[r2SCAN] ordered Sn0.8Ge0.2Te (I4): minimum optical phonon frequency ω_min at the Γ point (imaginary modes negative) = -32.89 1/cm
[PET-OMAD-S (machine-learned potential)] Al4GaNAs4 (I-4) (remark: without LO-TO splitting): ω_max(Γ) = 566 1/cm